Calculated properties

- wurtz-stannite Li2CdSnS4, Li antisite on the Sn site (Li_Sn): HSE06 transition level above valence band (+3/+1) 1.11 eV, transition level below conduction band (+3/+1) 1.95 eV, transition level above valence band (+1/-1) 1.64 eV, transition level below conduction band (+1/-1) 1.43 eV, transition level above valence band (-1/-3) 2.72 eV, transition level below conduction band (-1/-3) 0.35 eV